We ran r2SCAN meta-GGA on monoclinic Co₃Rh₂ in C2/m and found that its average Bader volume per Co atom is 10.7 Å^3 and its average Bader volume per Rh atom is 15.0 Å^3. When tetragonal GaIn₂Mg₅ in I4/mmm is calculated with r2SCAN meta-GGA, the average Bader volume per Mg atom is 9.8 Å^3, the average Bader volume per In atom is 35.7 Å^3 and the average Bader volume per Ga atom is 51.5 Å^3. We ran r2SCAN meta-GGA on Pr6Fe13Au in I4/mcm and found that its average Bader volume per Pr atom is 25.1 Å^3, its average Bader volume per Fe atom is 15.0 Å^3 and its average Bader volume per Au atom is 36.2 Å^3. We ran r2SCAN meta-GGA on tetragonal AgBa₂In₃Sn₄ in P4̄m2 and found that its average Bader volume per Ba atom is 30.3 Å^3, its average Bader volume per Ag atom is 26.3 Å^3, its average Bader volume per In atom is 28.0 Å^3 and its average Bader volume per Sn atom is 33.2 Å^3.